Simulation summary

Formula	Symmetry	System	Functional	Theoretical band gap [eV]	experiment
Hf3PtSe8	P-3m1	-0.8% biaxial strain in the (0001) plane	r2SCAN+SOC	0.42	-
Sn3Ge2Si3	Cm	-	optB88-vdW	0.00	-
SrSnS<sub>2</sub>	P4/mmm	using the CaSnS<sub>2</sub> cell parameters	optB88-vdW	0.00	-
Sc<sub>2</sub>InN<sub>3</sub>	P-3m1	under biaxial strain of -3.6% in the (0001) plane, other dimensions fixed	PBE0	2.60	-
K2HgSiSe4	I-42m	-1.2% uniaxial strain along [001]	HSE06	2.81	-
Ta2Ti3VC3	P3m1	-	r2SCAN+D3(BJ)	0.00	-
W<sub>4</sub>S<sub>3</sub>Se<sub>5</sub>	P3m1	-	PBEsol+SOC	0.42	-
CrRh<sub>4</sub>CuGa<sub>2</sub>	P4/mmm	at a pressure of 7.5 GPa	HSE06	0.00	-
Pt<sub>2</sub>S<sub>3</sub>Te	P3m1	-	r2SCAN	0.00	-
Ba<sub>3</sub>SrN<sub>4</sub>Br<sub>2</sub>	P1	using the Ba<sub>3</sub>SrN<sub>4</sub>I<sub>2</sub> cell parameters	r2SCAN	0.00	-
Be2Hg4TeSe5	Cm	-	r2SCAN	0.54	-
Cd<sub>6</sub>STe<sub>5</sub>	C222	-	PBEsol	0.59	-
CuAl<sub>2</sub>SeTe<sub>3</sub>	P1	-	r2SCAN	0.00	-
delafossite YCuO<sub>2</sub>	R-3m	(11-20) biaxial strain, ε = -1%	HSE06	3.86	unstrained YCuO2 (phase not stated): optical gap = 3.5 eV
GaAl<sub>3</sub>As<sub>2</sub>PSb	Pm	-	HSE06	0.97	-
Mg<sub>2</sub>Pb<sub>2</sub>SnS<sub>5</sub>	R3m	under uniaxial strain of +2.4% in the [0001] direction	optB86b-vdW	0.23	-
rock-salt NaF	Fm-3m	-	TPSSh	7.97	band gap = 11.6 eV (NaCl structure)
TiSn<sub>3</sub>C<sub>4</sub>	P3m1	-	HSE06	1.50	-
Ru<sub>2</sub>Co<sub>2</sub>Ni	P2/m	(001) biaxial strain, ε = -2%	HSE06	0.00	-
Sr4Mg2BiAsSb2	Pm	on the lattice of Ba4Mg2BiAsSb2	HSE12s	1.24	-
PbMg<sub>3</sub>SeTe<sub>3</sub>	Pmm2	-	HISS	1.97	-
CsNaPo	P4/nmm	-	optB86b-vdW	1.36	-
WSi	P4/nmm	under uniaxial strain of +2% in the [100] direction	HSE06	0.00	-
Mg<sub>2</sub>SnGeO<sub>6</sub>	C2/m	-	RS-DDH	5.08	-